DFT results

We ran r2SCAN+rVV10 on the reaction Zn-O + HF → Zn-F + H-O of one molecule with one Zn-O bond in amorphous Zn$_{2}$SiO$_{4}$ network (one 2.09 Å bond picked as representative, attacked Zn with 4 O and leaving O with 1 Si + 3 Zn at 89°/104°/121° to the bond, unexposed site) (remark: a learned potential made the glass) and found that its Bader charge on Zn at the site of attack is 1.33 e and its net atomic charge of the leaving O from Bader analysis is -1.48 e.